DFT results

crystal  space group  theory  result
orthorhombic VGeO₄  Cmmm  GGA-PBEsol  lowest optical phonon at the zone centre (negative if imaginary) 137.3 cm⁻¹
rhombohedral CuGaTe₂  R3̄m  GGA-PBE  density of states within about 0.2 eV of the Fermi level 0.611 states/eV per atom; mean Fermi velocity 6.938 10⁵ m/s
orthorhombic InAlPAs  Pmn2₁  LDA  volume 23 Å³ per atom
monoclinic Sc₃InN₄  P2/c  r²SCAN  lattice constant a 5.561 Å; lattice constant b 6.438 Å; lattice constant c 5.581 Å